Compound; Case; Functional; Isotropic ¹³C hyperfine coupling a [MHz]; Axial ¹³C hyperfine coupling b (A∥ = a + 2b) [MHz]; Net spin on the atom (in its Voronoi cell) [electrons]
4H-SiC; (Ti_Si–C_i) defect complex, 4H polytype, charge -1, spin 1/2, on the quasi-cubic site of Si, about Cs symmetry, nucleus: C with 1 C at 1.38 Å, 1 Si at 1.71 Å and 1 Ti at 1.91 Å, part of the defect and with the most spin; PBEsol on HSE06 geometries; 26.1; 36.3; 0.388